Simulation summary

## amorphous In-Ga-Zn oxide (In:Ga:Zn = 3:1:1), O vacancy with one H 3.0 Å away (charge 0; as H on metal; the missing O was bonded to 2 In, 1 Ga and 1 Zn; the metals nearest to the vacant site are In at 2.0 Å, In at 2.1 Å, In at 2.5 Å, Zn at 2.6 Å and Ga at 3.2 Å)
DFT-r2SCAN results
remark: not checked against measurements; a learned potential made the glass; this form is never the stable one in HSE06
rms EPR linewidth ΔB_rms (whole pattern, In, Ga and H hyperfine structure): 283.6 mT
overall ESR hyperfine broadening from In, Ga and H nuclei (standard deviation σ, single dominant nucleus excluded): 136.6 mT
unpaired-spin participation ratio relative to the cell size (about 170 atoms): 0.055

## amorphous In-Ga oxide (In:Ga = 1:2), O vacancy holding one H (charge 0; as H on metal; the missing O was bonded to 1 In and 3 Ga; nearest metals Ga at 1.4 Å, Ga at 2.2 Å, In at 2.3 Å, Ga at 2.7 Å and Ga at 3.3 Å)
LAK on r2SCAN geometries results
remark: not checked against measurements; a learned potential made the glass; it may ionize in a larger cell; this form is never the stable one in HSE06
rms EPR linewidth ΔB_rms (whole pattern, In, Ga and H hyperfine structure): 579.3 mT
overall ESR hyperfine broadening from In, Ga and H nuclei (standard deviation σ, single dominant nucleus excluded): 38.4 mT
unpaired-spin participation ratio relative to the cell size (about 180 atoms): 0.034

## amorphous Ga-Zn mixed oxide with a molar Ga-to-Zn ratio of 1:5, O vacancy holding one H (charge 0; with one electron trapped on metals)
HSE06 on r2SCAN geometries results
remark: not checked against measurements; a learned potential made the glass; such forms are almost never the stable ones; most sites may ionize in a larger cell; some sites aren't minima in HSE06
total In, Ga and H hyperfine broadening of the ESR signal (1σ), average of 25 sites: 42.1 mT
rms width of the whole ESR spectrum from In, Ga and H hyperfine splittings (smallest of 25 sites): 0.4 mT
σ of the entire EPR pattern (In, Ga and H hfs), max of 25 sites: 142.8 mT
1σ dispersion across 25 sites of the root-mean-square width of the complete electron paramagnetic resonance spectrum from In, Ga and H hyperfine couplings: 45.1 mT